DFT results

- bare Si(100) slab with p(2×2) dimer buckling, surface Si atom (bonded to 3 Si, and to Si of the adsorbate; 0.3 Å below the adsorbate-free surface's top heavy atom) beside reacted SiH3(NMe2) (split into SiH3 (on Si) and C2H6N (on Si)), coverage 0.85 per nm²: r²SCAN+rVV10 (remark: other products may be lower) minimum Si–Si bond length 2.36 Å, longest Si–Si bond length 2.41 Å, silicon–silicon bond length to the adsorbed species 2.34 Å